First-principles data

Calculations on Li3Bi3Te2O12 (Ia-3d) with DFT-r2SCAN yield a volume of 12.4 Å³ per atom.